Calculated properties

GGA-PBEsol gives a (10-11)-oriented film of Ba2Sr7 (about 10 Å thick ({811} on the underlying cubic axes), with Y for the outermost Sr) a mean distance to the nearest neighbour of 3.824 Å, a height between the outermost atoms of 8.121 Å and a distance from a replaced site to the nearest atom of the rest of the film of 3.444 Å.
r²SCAN predicts that the (100) surface of Pd3Au in I4/mmm (3.9 Å film) has a mean distance to the nearest neighbour of 2.752 Å, a distance between the film's outermost nuclei of 2.125 Å and a shortest distance between two atoms of 2.740 Å.
r²SCAN predicts that the (001) surface of Mg4PdBi in C2/c (7.9 Å film) has a mean distance to the nearest neighbour of 2.694 Å, a distance between the film's outermost nuclei of 6.783 Å and a shortest distance between two atoms of 2.616 Å.
HSE predicts that a (110)-oriented surface of Ca2MgWN4 in Pmn21, no. 31 (9.5 Å film) has a mean distance to the nearest neighbour of 1.990 Å, a distance between the film's outermost nuclei of 8.070 Å and a shortest distance between two atoms of 1.846 Å.
GGA-PBEsol gives a (101)-oriented surface of Ti5MnRh4 in P4/mmm, no. 123 (8.7 Å film) a mean distance to the nearest neighbour of 2.504 Å, a distance between the film's outermost nuclei of 7.988 Å and a shortest distance between two atoms of 2.288 Å.
r²SCAN gives a (001)-oriented surface of Pt2Cu in Cmcm, no. 63 (5.8 Å film) a mean distance to the nearest neighbour of 2.648 Å, a distance between the film's outermost nuclei of 3.767 Å and a shortest distance between two atoms of 2.635 Å.
r²SCAN predicts that a (100)-oriented surface of PbCdSnTe3 in Imm2, no. 44 (6.6 Å film) has a mean distance to the nearest neighbour of 3.028 Å, a distance between the film's outermost nuclei of 4.545 Å and a shortest distance between two atoms of 2.969 Å.
HSE predicts that a (010)-oriented surface of MgCdHgTe3 in Cm, no. 8 (4.6 Å film) has a mean distance to the nearest neighbour of 2.744 Å, a distance between the film's outermost nuclei of 2.861 Å and a shortest distance between two atoms of 2.727 Å.
r²SCAN+D3(BJ) predicts that a freestanding sheet of Ti2Te2P in R-3m, no. 166 (2 layers) has a mean distance to the nearest neighbour of 2.592 Å, a height between the outermost atoms of 15.91 Å and a mean spacing of the layers of 9.631 Å.
HSE predicts that a (100)-oriented surface of orthorhombic antiperovskite Sr3SiO (10.6 Å film) has a mean distance to the nearest neighbour of 2.631 Å, a distance between the film's outermost nuclei of 9.687 Å and a shortest distance between two atoms of 2.432 Å.
r²SCAN predicts that a (100)-oriented surface of MgHf2Ni2 in P4/mbm, no. 127 (10.8 Å film) has a mean distance to the nearest neighbour of 2.595 Å, a distance between the film's outermost nuclei of 9.327 Å and a shortest distance between two atoms of 2.498 Å.
r²SCAN gives a (001)-oriented surface of LaIn3Bi2 in C2/c, no. 15 (9.2 Å film) a mean distance to the nearest neighbour of 3.104 Å, a distance between the film's outermost nuclei of 7.319 Å and a shortest distance between two atoms of 2.950 Å.